Simulation summary

Q: What does PET-MAD-S 1.6 (machine-learned potential) give for tetragonal Rb₂SeCl₄IBr (space group I4mm, No. 107)?
A: The modulus of rigidity (Hill average) is 6.85 GPa, the VRH-averaged elastic modulus E is 17.55 GPa, the highest zone-center phonon frequency of the computed cell is 262.0 1/cm, the Voigt-Reuss-Hill Poisson ratio ν_VRH is 0.281, the longitudinal wave velocity of the polycrystalline aggregate is 2.552 km s⁻¹ and the transverse sound velocity v_t of the polycrystalline aggregate is 1.409 km s⁻¹.

Task: estimate the PET-OMAD-S (machine-learned potential) result for scheelite-type BaWO₄ (space group I4₁/a, No. 88).
Answer: modulus of rigidity (Hill average) 24.51 GPa, VRH-averaged elastic modulus E 64.74 GPa, second-order elastic constant C11 93.76 GPa, second-order elastic constant C12 56.44 GPa, second-order elastic constant C13 41.36 GPa and second-order elastic constant C33 80.93 GPa

Task: estimate the MACE-MPA-0 (machine-learned potential) result for Zr5V (space group C2/m).
Answer: modulus of rigidity (Hill average) 26.18 GPa, VRH-averaged elastic modulus E 71.21 GPa, Voigt-Reuss-Hill Poisson ratio ν_VRH 0.360, longitudinal wave velocity of the polycrystalline aggregate 4.308 km s⁻¹, transverse sound velocity v_t of the polycrystalline aggregate 2.014 km s⁻¹ and θ_D^el 241.9 K

Q: What does PET-OMat-S (machine-learned potential) give for MnSn4 (space group Fmmm)?
A: The modulus of rigidity (Hill average) is 30.63 GPa, the VRH-averaged elastic modulus E is 67.58 GPa, the Voigt-Reuss-Hill Poisson ratio ν_VRH is 0.103, the longitudinal wave velocity of the polycrystalline aggregate is 3.123 km s⁻¹, the transverse sound velocity v_t of the polycrystalline aggregate is 2.078 km s⁻¹ and the θ_D^el is 231.9 K.